{"formula": "Ti2VC3", "sg": "No. 139", "xc": "PET-OMat-S (machine-learned potential)", "modulus of rigidity (Hill average) [GPa]": 181.8, "Hill Young's modulus EH [GPa]": 442.0, "second-order elastic constant C11 [GPa]": 492.3, "second-order elastic constant C12 [GPa]": 162.1, "second-order elastic constant C13 [GPa]": 119.6, "second-order elastic constant C33 [GPa]": 543.5}
{"formula": "FeCuO3", "sg": "No. 148", "xc": "PET-OMat-S+D3(BJ) (machine-learned potential)", "remark": "not the ground state", "modulus of rigidity (Hill average) [GPa]": 76.87, "Hill Young's modulus EH [GPa]": 202.1, "second-order elastic constant C11 [GPa]": 291.4, "second-order elastic constant C12 [GPa]": 145.4, "second-order elastic constant C13 [GPa]": 127.9, "second-order elastic constant C33 [GPa]": 256.5}
{"formula": "Ca2Pt3InAl4", "sg": "No. 115", "xc": "PET-OMat-S (machine-learned potential)", "modulus of rigidity (Hill average) [GPa]": 23.59, "Hill Young's modulus EH [GPa]": 65.00, "second-order elastic constant C11 [GPa]": 107.6, "second-order elastic constant C12 [GPa]": 72.09, "second-order elastic constant C13 [GPa]": 77.54, "second-order elastic constant C33 [GPa]": 137.8}
{"formula": "LaYAl2O6", "sg": "No. 44", "xc": "MACE-MPA-0 (machine-learned potential)", "modulus of rigidity (Hill average) [GPa]": 108.0, "Hill Young's modulus EH [GPa]": 271.6, "highest Gamma-point phonon wavenumber of the calculated cell [1/cm]": 725.5, "ΔE_mix vs. Imma LaAlO3 and Imma YAlO3 [meV/atom]": 5.635, "VRH Poisson's ratio": 0.258, "polycrystalline longitudinal elastic wave velocity vl [km s⁻¹]": 7.564}